Calculated properties

- the reaction Rh(CH2CHCHCH2)(Cp)* → Rh(CH2CHCCH2)(Cp)* + H* on Rh(111) precovered with 1.9 (Cp) per nm², 1.57 nm² cell: rev-vdW-DF2 (remark: this method missed its lab check on clean surfaces' barriers; DFT didn't follow the whole path) apparent activation energy relative to the gas-phase reactant -0.93 eV
- zinc-blende InP (space group F-43m), O substituting for P paired with Be substituting for In, charge 0, C3v symmetry, atom: the defect's O, with 3 In as neighbours: DFT-r2SCAN on-site IFC along the stiffest principal axis (rest of the lattice fixed) 9.37 eV/Å², intermediate principal value of the onsite force-constant tensor Φ<sub>ii</sub> (all other atoms clamped) 9.36 eV/Å², on-site force constant along the softest direction (all other atoms fixed) 2.82 eV/Å²
- bulk CaO (space group Fm-3m), etch reaction CaO(s) + 2 Htfac(g) → Ca(tfac)2(g) + H2O(g) (tfac = trifluoroacetylacetonate): HSE06-D3(BJ)//r2SCAN+rVV10 (remark: only r2SCAN+rVV10 has a lab check's verdict) overall reaction energy, normalised to the number of atoms removed 0.20 eV
- monoclinic HfO<sub>2</sub>(001) sandwiched between TiN(111) electrodes, Ti atom (bonded to 1 H at 1.95 Å, 3 N at 2.03 to 2.10 Å and 1 O at 2.21 Å; bonded to the added H; in the electrode's outer plane) at interstitial H (0.9 Å outside the electrode's outer plane) in a stack: DFT-r2SCAN (remark: one small model of the interface) topological (Bader) charge of Ti in the ground state 1.51 e
- AlN(0001), with three F for every four top Al atoms, surface Al atom (bonded to F and 3 N; 1.7 Å below the adsorbate-free surface's top heavy atom) beside intact adsorbed BCl3, coverage 1.00 per nm²: r2SCAN ΔSCF on r2SCAN+rVV10 geometries (remark: its lab check passed, but had no case like this; the slab has an unscreened polarization field; the slab's own field lowers the top's lines by roughly 0.55 eV against the substrate's; its calibration, in a metal, may not carry over; a bond of the surface opens) E<sub>B</sub>(Al 2p3/2) (adsorbate-free surface E<sub>vac</sub> = 0, calibrated to one experimental line) 79.71 eV
- hexagonal BN, vacant B site paired with O substituting for N, C2v center of charge 0, computed at the host's experimental unit-cell dimensions: RPBE ⟨d(O–B)⟩ over 2 B neighbors of the defect O 1.394 Å
- wurtzite GaN (space group P6<sub>3</sub>mc), In substituting for Ga paired with Al substituting for Ga, defect charge of 0: DFT-r2SCAN (remark: such values missed their lab check) N 1s initial-state CLS (binding-energy scale, perfect-crystal reference) of one atom at a distance of 1.2 Å from the defect centre -0.33 eV, initial-state contribution to the N 1s XPS binding-energy shift from the pristine crystal, averaged over 2 atoms 2.5 Å from the defect centre -0.15 eV, initial-state contribution to the N 1s XPS binding-energy shift from the pristine crystal, averaged over 2 atoms 2.7 Å from the defect centre -0.13 eV, N 1s initial-state CLS (binding-energy scale, perfect-crystal reference) of one atom at a distance of 3.3 Å from the defect centre -0.23 eV, N 1s initial-state CLS (binding-energy scale, perfect-crystal reference) of one atom at a distance of 3.5 Å from the defect centre -0.12 eV, N 1s initial-state CLS (binding-energy scale, perfect-crystal reference) of one atom at a distance of 3.6 Å from the defect centre 0.11 eV
- Si(111):H (1 H per top Si) + 2.6 HF/nm², recoil ejection of F from the surface, outward normal impulse on an outermost fluorine atom bound to 1 surface silicon atom, 1.15 nm² simulation cell at 0 K: DFT-r2SCAN F–Si distance (bond to the surface, before recoil) 1.59 Å, q<sub>Bader</sub> of the kicked F (before the kick) -0.84 e
- theta-Al<sub>2</sub>O<sub>3</sub>, vacant O site paired with Ga substituting for Al, charge -1, spin 1/2, on the Al site with 4 O at a mean 1.77 Å and the O site with 3 Al at a mean 1.79 Å, about C1 symmetry, nucleus: Ga with 3 O at 1.91 to 1.99 Å and 1 Al at 2.42 Å, part of the defect, 3.11 Å from the atom with the most spin: DFT-HSE06 C<sub>Q</sub>(⁶⁹Ga) -48.1 MHz, asymmetry of the EFG tensor 0.54, spin density integrated over the atom's Voronoi cell 0.166 electrons, local s-channel spin population (PAW-sphere projection) 0.093 electrons, l = 1 component of the spin population in the atom's PAW sphere 0.035 electrons, d-orbital spin population in the atom's PAW sphere 0.009 electrons
- cubic O<sub>3</sub>Y<sub>2</sub> (space group Ia-3), Mn hopping between interstitial positions, path: the lowest for long-range travel, charge +3: DFT-HSE06 (remark: depends on the cell's size; a rival form or path lies close; not checked against measurements) pressure derivative of the migration barrier, dE_m/dP -4.1 Å^3
- Rh_3 on OH-covered monoclinic HfO<sub>2</sub>(-111) (terminal OH: 2.3 nm⁻², bridging OH: 2.3 nm⁻²), lowest-energy structure found, unreacted with the surface: rev-vdW-DF2 (remark: the same calculation in r2SCAN+rVV10 missed its lab check; rests on an intact structure that is metastable against reacting with the surface) energy per atom relative to the bulk metal 2.70 eV, E<sub>b</sub>/n relative to isolated gas-phase atoms (positive = bound) 3.41 eV
- dimerized Ge(100)-(2×1) surface with one Cl per dimer atom, after 0.8 O/nm² are adsorbed, surface unit cell of 1.28 nm²: r2SCAN+rVV10 (remark: a rebuilt layer, which a real surface needn't reach; this method missed its lab check on level shifts) E<sub>vac</sub>(modified) − E<sub>vac</sub>(unmodified), each relative to the potential deep in the slab 0.06 eV
- •Si≡Si_3 centre near the interface of Si(001)/SiO<sub>2</sub>/HfO<sub>2</sub>, 0.6 Å into the Si from interface 4, the lower (001) face of Si against SiO2, total charge 0, reaction: Si• + HF → Si-F + H: RPBE (remark: one path at one site in one model; not checked against measurements) total-energy change from separated reactants to separated products 0.96 eV
- oxygen interstitial (O_i) in a-In-Ga-Zn-O with In:Ga:Zn = 2:1:2, averaged over sites: DD-PBE0 + transition-state theory with r2SCAN prefactors (remark: a learned potential made the glass; not checked against measurements; it may sooner change its charge at some sites; a lower hop is often missed) log10 of the excess O²⁻ hopping rate in s⁻¹ over the lowest barrier, charge state -2, at 100 °C 4.7, log10 of the excess O²⁻ hopping rate in s⁻¹ over the lowest barrier, charge state -2, at 250 °C 7.0, log10 of the excess O²⁻ hopping rate in s⁻¹ over the lowest barrier, charge state -2, at 400 °C 8.2
- sinoite (N<sub>2</sub>OSi<sub>2</sub>), B substituting for Si paired with B substituting for Si, charge -1, spin 1/2, about C1 symmetry, nucleus: B with 1 O at 1.46 Å and 3 N at 1.55 to 1.68 Å, part of the defect, 1.68 Å from the atom with the most spin: DD-PBE0 on HSE06 geometries isotropic hyperfine parameter a for ¹¹B -15.8 MHz, b(¹¹B) (A∥ = a + 2b) 2.05 MHz, nuclear quadrupole coupling constant of ¹¹B 0.83 MHz, spin density integrated over the atom's Voronoi cell -0.011 electrons
- zircon-type HfO<sub>4</sub>Si, Si-on-Hf antisite paired with Al substituting for Si, charge 0, spin 1/2, about C1 symmetry, nucleus: O with 1 Si at 1.78 Å and 1 Al at 1.87 Å, with the most spin: DFT-HSE06 (remark: a lower, rearranged state exists) ¹⁷O isotropic hyperfine coupling constant -85.9 MHz, anisotropic ¹⁷O hyperfine coupling constant b (A∥ = a + 2b) -84.6 MHz, ¹⁷O quadrupole coupling constant 9.88 MHz, asymmetry of the EFG tensor 0.50, spin density integrated over the atom's Voronoi cell 0.524 electrons, local s-channel spin population (PAW-sphere projection) 0.014 electrons
- a-InGaZnO (In:Ga:Zn = 2:3:1), In atom (bonded to 6 O at 2.07 to 2.27 Å), no defects, quench #3: HSE06 on r2SCAN geometries (remark: such values missed their lab check, which had only other elements; a learned potential made the glass) quadrupole coupling constant C_Q of ¹¹⁵In -82 MHz
- Al<sub>2</sub>MgO<sub>4</sub> spinel, P substituting for Mg: r2SCAN with HSE06 band edges (remark: such peaks were too low in GaN) peak emission energy E<sub>em</sub> for hole capture at charge 0 (if radiative) 2.83 eV
- α-cristobalite SiO<sub>2</sub>(101) with a single-silanol density of 4.9 nm⁻², band of the antisymmetric N-C stretch of CH3 bonded to N (the higher in wavenumber of 2 such; 2 modes per cell) at the reacting site after the step O-H* + HfCp(NMe2)3 → O-Hf(NMe2)3* + CpH, 1.6 nm² supercell: r2SCAN+rVV10 (remark: such values missed their lab check in r2SCAN+rVV10; the product may have lower forms) lower end of the band's harmonic frequency range 1167 cm-1, max. harmonic freq. in the band 1174 cm-1
- bixbyite In<sub>2</sub>O<sub>3</sub>, Se substituting for O, overall spin moment 0 μB when the defect charge is +2, 1 μB when it is +1: HISS (remark: one charge is never the lowest (negative U); from an extrapolated curve; such barriers missed their lab check, and real ones can be far lower) ΔE<sub>b</sub> for electron capture, q = +2 (classical, from potential energy curves along the configuration coordinate) 0.12 eV, Marcus barrier for electron capture in charge state +2 0.12 eV
- a-InGaZnO (In:Ga:Zn = 3:2:1), Ga atom (bonded to 4 O; 2.79 Å from the defect) at interstitial H (charge +1; as a hydroxyl; nearest metals Ga at 2.4 Å, Zn at 2.7 Å, In at 2.7 Å, Ga at 2.8 Å and In at 3.2 Å): DFT-r2SCAN (remark: not checked against measurements; a learned potential made the glass; without the cell's charged background, about 0.2 eV higher per unit of positive charge; with the core hole its sign may differ) initial-state Ga 1s core-level binding energy shift relative to the Ga average in the defect-free film -0.10 eV, defect-induced initial-state shift in the Ga 1s binding energy of the same atom -0.06 eV
- Ni/Au(100), single adatom at a close-packed step: r2SCAN+rVV10 (remark: this method missed its lab check on metal adatoms) energy change on adsorbing a free atom at the step's foot (negative if bound) -3.849 eV
- O + Si(CH<sub>3</sub>)<sub>4</sub> → OH + Si(CH<sub>2</sub>)(CH<sub>3</sub>)<sub>3</sub> (abstraction, gas phase): ωB97M-V//ωB97X-D3(BJ) (remark: this method missed its lab check on activation energies) 298 K activation enthalpy for the triplet channel measured from the separated-reactant asymptote 15.9 kJ/mol
- gaseous SiF3(SMe), name: trifluoro(methanethiolato)silane: binary-encounter-Bethe (BEB) theory on G0W0 levels//ωB97X-D3(BJ) (remark: not checked against measurements) electron impact energy at maximum σ<sub>ion</sub> 88 eV
- a-Ga-Zn-O (cation ratio Ga:Zn = 1:1), Zn atom (bonded to 5 O; 2.71 Å from the defect) at interstitial H (charge -1; as H on metal; nearest metals Ga at 1.6 Å, Ga at 2.5 Å, Zn at 2.7 Å, Ga at 2.8 Å and Zn at 3.0 Å): HSE06 on r2SCAN geometries (remark: such values missed their lab check; a learned potential made the glass; usually not the lowest form at this charge; includes a lasting rearrangement of the glass) ⁶⁷Zn quadrupolar coupling constant C_Q 25.8 MHz
- reaction ZrI4* + Al* → ZrI3* + AlI* on Al-terminated D023-ZrAl3(110): rev-vdW-DF2 (remark: the saddle is only one stage's, and another may be higher; DFT didn't follow the whole path) Zr–I distance in the transition state, breaking bond 3.77 Å, I···Al distance in the TS geometry (bond making) 2.58 Å, ν<sub>imag</sub> of the transition state (magnitude, slab frozen) 34 cm-1, E<sub>ZPE</sub>(TS) − E<sub>ZPE</sub>(IS) -0.01 eV
- all-amorphous HfO<sub>2</sub>-on-InGa<sub>3</sub>Zn<sub>2</sub>O<sub>8</sub> stack, O atom (bonded to 3 Hf at 2.07 to 2.20 Å and 1 In at 2.45 Å; 2.5 Å from the defect's centre; 0.6 Å into the amorphous HfO2 from the interface) at an O vacancy (charge 0; 2.0 Å into the amorphous HfO2 from the interface) in a stack: HSE06 ΔSCF (remark: atoms' shifts narrowly missed their lab check; one small model of the interface; this charge may be bound only by the small cell) core-level shift (CLS) of O 1s from its mean binding energy inside the pristine (defect-free) amorphous HfO<sub>2</sub> 0.65 eV
- Si<sub>2</sub>Zr (space group Cmcm), Co substituting for Zr: PBEsol on r2SCAN geometries (remark: not checked against measurements) solution energy of Co relative to bulk Co and bulk Zr 2.95 eV
- H-capped diamond(111), each top C atom bonded to exactly one H, ordered monolayer of the alkene C12H7F17 (C-H* + R-CH=CH2 → C-CH2CH2R*, R = 1H,1H,2H,2H-perfluorodecyl), molecular coverage 3.04 nm⁻², 1 per periodic cell: rev-vdW-DF2 (remark: not checked against measurements) grafting energy per molecule from the vapour onto the ungrafted surface (favourable when negative) -1.01 eV, areal reaction energy ΔE/A (uncoated surface and gas as reference, ΔE < 0 favorable) -3.1 eV/nm²
- reaction AlH(CH3)2* → AlH(CH3)* + CH3* on Al-terminated γ-TiAl(110) precovered with 7.3 I per nm², 1.37 nm² surface supercell: optB88-vdW//rev-vdW-DF2 (remark: the same calculation in rev-vdW-DF2 missed its lab check on clean surfaces' barriers; the surface itself rearranges; the layer rearranges into a lower form than its reference; an adsorbed state may be short-lived; the layer has a lower arrangement that the search missed; the barrier may be too high, as the path starts above the reactants' lowest state; counts from the reactant's rearranged layer; the top may be too high, as its layer is in a higher form than the reactant's; the search may have missed a lower arrangement of the layer; may include a further rebuilding of the surface; no saddle was found on the path) E<sub>a</sub> along the proposed path (from the adsorbed reactant) 1.46 eV
- hexagonal La2O3 (space group P-3m1), Co on La's site, charge -1, spin 3/2, about C3v symmetry, nucleus: La with 7 O at 2.37 to 2.84 Å, 3.92 Å from the atom with the most spin, mean of 6 alike: PBEsol on HSE06 geometries (remark: hardly checked against measurements for such a metal; the isotropic part lacks core polarization) ¹³⁹La isotropic hyperfine coupling constant 4.88 MHz, lanthanum-139 axial hyperfine parameter b (with A∥ = a + 2b) 0.69 MHz
- slab model of the orthorhombic Pbcn Hf<sub>0.5</sub>Zr<sub>0.5</sub>O<sub>2</sub> (011) surface (free-standing, 8 cation layers), indices based on a 4.9 × 5.7 × 5.2 Å unit cell, layered Hf/Zr ordering, 3 adsorbed H<sub>2</sub>O per face, 38 Å² surface cell: r2SCAN+rVV10 (remark: not checked against measurements; sensitive to the arrangement of H) mean d(cation–OH) for OH bonded to 2 cations on the face with lower E<sub>vac</sub> 2.16 Å, average partial charge (Bader) on OH attached to 2 cations on the face where the vacuum level is lower -0.70 e, mean bond length of H<sub>2</sub>O with 1 nearest-neighbour cation at the face of lower vacuum energy 2.28 Å, mean q<sub>Bader</sub> of H<sub>2</sub>O bound to 1 cation (face with lower E<sub>vac</sub>) 0.00 e